Calculated properties

1. CuPt₄Y₂Si₃ (P-4m2, no. 115): r2SCAN electrons per atom (filled shells, Y 4d) 2.1, band centre from the Fermi level (filled shells, Y 4d) -2.96 eV, electrons per atom (filled shells, Pt 5d) 9.0, band centre from the Fermi level (filled shells, Pt 5d) -4.34 eV, electrons per atom (filled shells, Cu 3d) 9.7, band centre from the Fermi level (filled shells, Cu 3d) -2.99 eV
2. Mn₅Mo₂SiB₂ (P4/mbm, no. 127): r2SCAN states at the Fermi level 0.68 per eV per atom
3. SnSbS₂Br (P2₁/m, no. 11): r²SCAN+rVV10 mean Bader charge (Sn) 1.02 e, mean Bader charge (Sb) 1.35 e, mean Bader charge (S) -0.90 e, mean Bader charge (Br) -0.56 e
4. NaH₂AsO₄·H₂O (P2₁2₁2₁, no. 19): r2SCAN field gradient Vzz (Na) 1.00 ×10²¹ V/m², field gradient's asymmetry (Na) 0.32, quadrupole coupling size (Na) 2.51 MHz, highest NQR line (Na) 1.27 MHz, field gradient Vzz (As) -10.1 ×10²¹ V/m², field gradient's asymmetry (As) 0.76
5. ZnMnP2O7 (P-1): r²SCAN+U nearest neighbours (P–O) 1.50 Å, nearest neighbours (Zn–O) 1.97 Å, nearest neighbours (Mn–O) 2.01 Å
6. SbB₂O₄F (P3₂, no. 145): r2SCAN electrons per atom (filled shells, Sb 5s) 1.7, band centre from the valence band top (filled shells, Sb 5s) -5.71 eV, electrons per atom (filled shells, Sb 5p) 1.4, band centre from the valence band top (filled shells, Sb 5p) -3.86 eV, electrons per atom (filled shells, B 2p) 1.0, band centre from the valence band top (filled shells, B 2p) -6.11 eV
7. Sc3Au4Zn2 (Amm2): r2SCAN nearest neighbours (Au–Zn) 2.61 Å, nearest neighbours (Au–Au) 2.84 Å, nearest neighbours (Sc–Au) 2.85 Å
8. SrNiRhSb2 (P4/nmm): r2SCAN states at Fermi level with spin-orbit coupling 0.54 per eV per atom
9. Al₁₂Ru (Im-3, no. 204): r2SCAN unscreened plasma energy of free electrons 5.34 eV, lowest plasmon 17.02 eV, plasmonic quality −ε1/ε2 at 633 nm 0.33, sunlight absorbed by an opaque piece 29 %, daylight through a 10 nm film 8 %, mean interband ε2 from 800 to 2500 nm 60
10. Y2Ti4Al3N3 (C2/c): r2SCAN formation energy -1.28 eV per atom
11. Ru₂SrGeP (I4mm, no. 107): r2SCAN shear modulus 62.8 GPa, Young's modulus 152 GPa, Poisson ratio 0.21, density 7.08 g/cm³, hydrostatic bulk modulus 73.6 GPa, universal anisotropy index 1.3
12. C10H9CdNO8 (P-1): r²SCAN+rVV10 shifted to the HSE06 gap refractive index at long wavelengths 1.72, electronic permittivity 2.95, refractive index at 589 nm 1.75, birefringence at long wavelengths 0.251, birefringence at 589 nm 0.284, Abbe number 26
13. AuCuZr (I4mm, no. 107): r2SCAN permittivity at 633 nm (ε1) 3.9, permittivity at 633 nm (ε2) 25
14. ReCs₂O₂Cl₄ (I4/mmm, no. 139): r²SCAN+rVV10 magnetic moment 0.00 μB per atom
15. C₁₅H₁₂CdN₄O₄ (P-1, no. 2): r²SCAN+rVV10 energy above hull 195 meV/atom, cohesive energy 5.13 eV/atom, density 1.99 g/cm³
16. PuTl₂I₂Br₄ (C2/m, no. 12): r²SCAN+U field gradient Vzz (Tl) -3.04 ×10²¹ V/m², field gradient's asymmetry (Tl) 0.87, field gradient Vzz (I) 17.1 ×10²¹ V/m², field gradient's asymmetry (I) 0.11, quadrupole coupling size (I) 285 MHz, highest NQR line (I) 85.4 MHz
17. scandium tungstate (P2/c, no. 13): r2SCAN theoretical band gap 3.76 eV
18. BiLi₂CsI₆ (R-3, no. 148): r²SCAN+rVV10 nearest neighbours (Li–I) 2.98 Å, nearest neighbours (Bi–I) 3.08 Å, nearest neighbours (Cs–I) 3.81 Å
19. Na3Mn2SbS6 (C2/m): r2SCAN electron mass (at 7° from the normal to the bc plane) 0.85 m_e, electron mass (along b) 1.6 m_e, electron mass (at 7° from c) 2.3 m_e
20. SrRhCuZn (R3m): r2SCAN mean Bader charge (Sr) 1.36 e, mean Bader charge (Rh) -1.05 e, mean Bader charge (Cu) -0.32 e, mean Bader charge (Zn) 0.01 e
21. Pd₆La₂Ge (C2/m, no. 12): r2SCAN permittivity at 633 nm (ε1) -0.78, permittivity at 633 nm (ε2) 17
22. InPd₇ (I4/mmm, no. 139): r2SCAN colour CIELAB (L*) 84, colour CIELAB (a*) 1, colour CIELAB (b*) 3, colour CIELAB (C*) 3
23. RbNaZrO3 (C2/c): r2SCAN field gradient Vzz (Rb) 7.77 ×10²¹ V/m², field gradient's asymmetry (Rb) 0.10, quadrupole coupling size (Rb) 25.1 MHz, highest NQR line (Rb) 12.6 MHz, field gradient Vzz (Na) -0.34 ×10²¹ V/m², field gradient's asymmetry (Na) 0.74
24. AlZn₂Ag₅ (Pbam, no. 55): r2SCAN unscreened plasma energy of free electrons 7.83 eV, least unscreened plasma energy over polarisations 7.40 eV, plasmonic quality −ε1/ε2 at 633 nm 1.0, sunlight absorbed by an opaque piece 20 %, daylight through a 10 nm film 27 %, width of hyperbolic range 0.00 eV